First-principles data

We ran r²SCAN+rVV10 on Tl2InI3 (Immm) and found that its effective mass of electrons is 0.31 m_e.